Simulation summary

- Si2N2O (space group Cmc21), Al on Si's site next to B on Si's site, charge -1, spin 1/2, about C1 symmetry, nucleus: B with 1 O at 1.46 Å and 3 N at 1.57 to 1.62 Å, part of the defect, 1.62 Å from the atom with the most spin: HSE06 (remark: in a test radical the isotropic part was over 25% off the all-electron value) smallest-magnitude principal value of the ¹¹B hyperfine tensor -10.5 MHz, intermediate-magnitude principal value of A(¹¹B) -16.5 MHz, largest-magnitude principal value of the ¹¹B hyperfine tensor -17.8 MHz, core-polarization correction to the ¹¹B Fermi-contact hyperfine coupling 1.91 MHz